alpha-quartz SiO2 in P3221, Mg on Si's site next to P on Si's site, charge 0, spin 1/2, about C1 symmetry, nucleus: Mg with 4 O at 1.83 to 1.99 Å, part of the defect, 1.99 Å from the atom with the most spin by HSE06 (remark: HSE06, which gave the structure, may spread the hole too far; the isotropic part lacks core polarization) -> ²⁵Mg A-tensor eigenvalue closest to zero 2.90 MHz, principal value of A(²⁵Mg) with the second-largest magnitude 3.54 MHz, largest-magnitude ²⁵Mg A-tensor eigenvalue 3.59 MHz
MgO, boron-for-magnesium substitution, charge 0, spin 1/2, about C3v symmetry, nucleus: Mg with 6 O at 2.05 to 2.38 Å, 3.89 Å from the atom with the most spin, mean of 3 alike by HSE06 (remark: the isotropic part lacks core polarization) -> ²⁵Mg A-tensor eigenvalue closest to zero -2.59 MHz, principal value of A(²⁵Mg) with the second-largest magnitude -2.60 MHz, largest-magnitude ²⁵Mg A-tensor eigenvalue -3.12 MHz
bixbyite In2O3 in Ia-3, Mg on In's site next to a vacancy of In, charge -1, spin 1/2, on the In site with 6 O at a mean 2.18 Å and the In site with 6 O at a mean 2.19 Å, about C1 symmetry, nucleus: Mg with 5 O at 2.05 to 2.15 Å, part of the defect, 2.52 Å from the atom with the most spin by HSE06 (remark: the isotropic part lacks core polarization) -> ²⁵Mg A-tensor eigenvalue closest to zero 0.06 MHz, principal value of A(²⁵Mg) with the second-largest magnitude 0.66 MHz, largest-magnitude ²⁵Mg A-tensor eigenvalue 0.67 MHz